DFT results

Q: What does DFT (r2SCAN) give for Ge₃SSe₅ (space group P31m, no. 157) (on the lattice of Pt3SSe5)?
A: The DOS within ~0.2 eV of E_F is 0.220 states/eV per atom.